Simulation summary

rhombohedral Ca₂O₈Pt₃ (R3̄m, No. 166) was studied in DFT-r2SCAN, where its lattice mismatch strain on 4H-SiC(0001) (best symmetry-preserving match) equals 1.1 %, its minimum matching area on 4H-SiC(0001) within 2% lattice mismatch equals 33 Å², its in-plane strain for the best simple match to a 4H-SiC(0001) substrate without symmetry breaking equals 1.1 % and its misfit strain for the best simple match to 4H-SiC(0001) equals 1.1 %. Within DFT-r2SCAN, titanium nitride (TiN) is found to have a lattice mismatch strain on 4H-SiC(0001) (best symmetry-preserving match) of 2.8 %, a minimum matching area on 4H-SiC(0001) within 2% lattice mismatch of 98 Å², an in-plane strain for the best simple match to a 4H-SiC(0001) substrate without symmetry breaking of 2.8 % and a misfit strain for the best simple match to 4H-SiC(0001) of 2.8 %.